DFT results

Within r2SCAN+rVV10, the reaction O-H* + MoCl5 → O-MoCl4* + HCl on amorphous SiO2 with 4.1 OH/nm² (supercell area of 1.45 nm²) (remark: one patch of a glass that a learned potential made; the slab has a lower form) is found to have a d_TS(H–Cl) of the bond formed in the reaction of 1.31 Å, a d_TS(Mo–O) of the bond formed in the reaction of 1.96 Å, an O–H separation at the saddle point for the bond that breaks of 1.83 Å, a Mo–Cl separation at the saddle point for the bond that breaks of 3.37 Å, a lower bound on the imaginary frequency along the reaction coordinate at the transition state of 44 cm^-1 and a ZPE correction to E_TS (reference: separated reactants) of -0.08 eV.